Calculations on Zr2Sc16As6P9S3 (P1, #1) (two solute atoms near each other) with DFT-PBEsol (remark: doubtful: the reference from which the result counts may be unsound) yield a pair interaction energy (negative = attractive) of -0.197 eV.
With BEEF-vdW, we obtain for ZrW6B7 (P-1, #2) (two solute atoms near each other) (remark: doubtful: it includes the strain energy of another functional's geometry) a pair interaction energy (negative = attractive) of 0.101 eV.